We ran r2SCAN on r2SCAN+rVV10 geometries on intact adsorbed Ti(NMe2)4 on Ru(0001) slab with an ordered (2×2) overlayer of O adatoms in threefold hcp positions (¼ monolayer) (areal coverage of 0.99 per square nanometer) and found that its electron work function (EWF) with adsorbate is 3.21 eV.
When reacted H2O2 (split into 2 × OH (on Mo)) on (110) surface of molybdenum with a 2×1 superstructure of oxygen in threefold hollows at half-monolayer coverage (areal coverage of 0.89 per square nanometer) is calculated with r2SCAN on r2SCAN+rVV10 geometries (remark: other products may be lower), the electron work function (EWF) with adsorbate is 4.50 eV.
We ran r2SCAN on r2SCAN+rVV10 geometries on reacted CF (split into CO (with O from the slab, on Ir) and F (on Ir)) on Ir(111), with a quarter layer of O in fcc hollows (2×2) (coverage 0.98 per nm²) (remark: other products may be lower) and found that its electron work function (EWF) with adsorbate is 6.16 eV.